Calculated properties

Crystal, Theory, Remark, "Substitution energy (Sc taken from solid Sc, W returned to solid W) [eV]", "Segregation energy (from the like site 4.4 Å deep, negative if this site is favored) [eV]"
Sc in place of one W atom in the top plane of the W(110) surface, rev-vdW-DF2, this method missed its lab check on pure metals, -1.13, -1.10